Ba2LaCu2TlO7 [Pmm2], neutral O vacancy (site 1 of 4), 26-atom cell, from the pure elements
functional: r²SCAN
remark: doubtful: it includes the strain energy of another functional's geometry
defect formation energy: 3.1 eV